Computed values

CuSe2 contact on Si(111) by r2SCAN -> areal energy density of the interface -0.15 J m⁻²
PtIn2 on AlN(0001) by r2SCAN -> areal energy density of the interface 2.13 J m⁻²